| compound | system | method | remark | Cu 2p3/2 binding energy (referenced to the Fermi level, calibrated to one measured line) [eV] | Cu 2p3/2 binding energy shift relative to the substrate peak [eV] | initial-state Cu 2p3/2 chemical shift referenced to the substrate signal [eV] | final-state component of the Cu 2p3/2 CLS (referenced to the substrate line) [eV] |
|---|---|---|---|---|---|---|---|
| adsorbate-free Cu(111) | surface Cu atom (bonded to 9 Cu, and to C of the adsorbate; 0.1 Å above the adsorbate-free surface's top heavy atom; one of 3 alike) beside the adsorbed product of the step SiMe3* → SiMe2* + Me* (earlier: SiMe3(NMe2) dissociates at its bond to NMe2), θ = 1.14 nm⁻² | r2SCAN ΔSCF on r2SCAN+rVV10 geometries | its lab check passed, but had no case like this; the product may have lower forms | 932.64 | -0.16 | -0.18 | 0.02 |